Simulation summary

Calculations on tricarbonyl(trimethylenemethane)ruthenium adsorbed on a full inhibitor layer of tris(dimethylamino)(methyl)silane (bound by SiMe(NMe2)3 + H* → SiC5H15N2* + C2H7N; 1.4 per nm²) on OH-terminated amorphous SiO2 (4.1 OH nm⁻²) (1.45 nm² surface unit cell, gas-phase pressure of 10 Pa) with transition-state theory on ωB97M-V//r2SCAN+rVV10 (remark: not checked against measurements; one patch of a glass that a learned potential made; the slab has a lower form; with estimated vibrations) yield a log10 θeq of the intact molecule at 250 °C, neglecting reactions of -7.8. Calculations on bis(ethylcyclopentadienyl)ruthenium adsorbed on a full inhibitor layer of butyltrihydroxysilane (bound by Si(nBu)(OH)3 + NH2* → SiC4H11O3* + NH3; 3.4 per nm²), less one molecule per cell, on amorphous Si3N4 with 4.3 NH2 and 4.3 NH per nm² (1.16 nm² cell, gas at 10 Pa) with transition-state theory on rev-vdW-DF2//r2SCAN+rVV10 (remark: not checked against measurements; one patch of a glass that a learned potential made; the reference layer relaxed to a lower form; the slab has a lower form; with estimated vibrations) yield a log10 θeq of the intact molecule at 250 °C, neglecting reactions of -3.7. With transition-state theory on r2SCAN+rVV10, we obtain for 3-hexyne adsorbed on pristine W(110) (1.13 nm² surface unit cell, gas-phase pressure of 10 Pa) a log10 θeq of the intact molecule at 250 °C, neglecting reactions of 0.0. With transition-state theory on optB88-vdW//r2SCAN+rVV10, we obtain for tricarbonyl(trimethylenemethane)ruthenium adsorbed on a full inhibitor layer of iodoethane (bound by EtI → C2H4* + I* + ½ H2; 2.5 per nm²) on bare Ru(0001) (1.57 nm² cell, gas at 10 Pa) (remark: not checked against measurements; with estimated vibrations) a log10 θeq of the intact molecule at 250 °C, neglecting reactions of -7.5. With transition-state theory on rev-vdW-DF2//r2SCAN+rVV10, we obtain for H2 adsorbed on amorphous HfO2 slab (OH density 6.7 nm⁻²) after MoOCl4 → MoOCl3(ads) + Cl(ads) (1.19 nm² surface unit cell, gas-phase pressure of 10 Pa) (remark: not checked against measurements; one patch of a glass that a learned potential made; the precursor's own reaction is doubtful; the reference surface relaxed to a lower form) a log10 θeq of the intact molecule at 250 °C, neglecting reactions of -6.7. Calculations on bis(acetylacetonato)dioxomolybdenum adsorbed on a full inhibitor layer of aniline (bound by aniline → C6H6N* + ½ H2; 2.6 per nm²) on pristine Mo(110) (1.54 nm² surface unit cell, gas-phase pressure of 10 Pa) with transition-state theory on optB88-vdW//r2SCAN+rVV10 (remark: not checked against measurements; with estimated vibrations) yield a log10 θeq of the intact molecule at 250 °C, neglecting reactions of -2.7.